First-principles data

Within HSE06 + SOC, the As-doped a-Y0.33Si0.67/Si contact (sample 4, dopant on Si site 1 in plane 1, with 4 Si neighbors) is found to have an energy change on segregation from the bulk of -0.683 eV and a shift in the Schottky barrier for electrons of -0.261 eV.
Within r²SCAN (VASP, relaxed), Si-site Al at the junction of amorphous Ti0.50(Si,Ge)0.50 with Si0.5Ge0.5 (sample no. 17, layer 4, site no. 1, local environment: 2 Ge, 2 Si) is found to have an energy change on segregation from the bulk of -0.283 eV, a shift in the Schottky barrier for electrons of 0.841 eV and a volume expansion caused by the dopant of -0.000431 Å3.
Sb for Si in plane 2 (site 1, with 4 Si as neighbours) at a contact of amorphous Ti0.50Si0.50 on Si, sample 1 was studied in r²SCAN (VASP, relaxed), where its energy change on segregation from the bulk equals -0.699 eV, its shift in the Schottky barrier for electrons equals -0.0429 eV and its volume expansion caused by the dopant equals 10.1 Å3.
Within r²SCAN (VASP, relaxed), Si-site In at the junction of amorphous Ti0.50Si0.50 with Si (sample no. 19, layer 2, site no. 4, local environment: 1 Ti, 4 Si) is found to have an energy change on segregation from the bulk of -1.13 eV, a shift in the Schottky barrier for electrons of 0.318 eV and a volume expansion caused by the dopant of 7.42 Å3.
Within PET-MAD (a learned potential, unrelaxed), the a-Ti0.50(Si,Ge)0.50/Si0.5Ge0.5 interface (wide sample 9) with one Si atom on the amorphous side (site 15, surrounded by 5 Ti and 2 Ge) replaced by Se is found to have an energy change on segregation from the bulk of -1.90 eV.
the As-doped a-Co0.50Si0.50/Si contact (sample 2, dopant on Si site 2 in plane 4, with 4 Si neighbors) was studied in PET-MAD (a learned potential, unrelaxed), where its energy change on segregation from the bulk equals -0.0802 eV.
Within PET-MAD (a learned potential, unrelaxed), B for Si in plane 2 (site 2, with 4 Si as neighbours) at a contact of amorphous Ni0.50Si0.50 on Si, sample 1 is found to have an energy change on segregation from the bulk of 0.0294 eV.
Within PET-MAD (a learned potential, unrelaxed), B for Si in the film (site 5, with 5 Ti and 3 Si as neighbours) at a contact of amorphous Ti0.50Si0.50 on Si, sample 1 is found to have an energy change on segregation from the bulk of -0.248 eV.